Calculated properties

MnSn2Te4 in C2/m, #12
functional: PBEsol
formation energy from the elements: -0.15 eV per atom

Ga6Mg2Ba in Immm, #71, (100)-oriented surface, film thickness 8.6 Å
functional: HSE06
workfunction: 3.67 eV